First-principles data

MGGAC gives Ni4CuPt3 in Pmm2, orthorhombic a density of states within about 0.2 eV of the Fermi energy of 0.678 states/eV per atom, a DOS spin polarization near E_F of -54.32 % and a maximum site-projected spin moment of 0.980 μ_B. PBEsol gives In5Co4Fe in P4/mmm, tetragonal a density of states within about 0.2 eV of the Fermi energy of 0.835 states/eV per atom, a DOS spin polarization near E_F of -12.29 % and a maximum site-projected spin moment of 2.233 μ_B.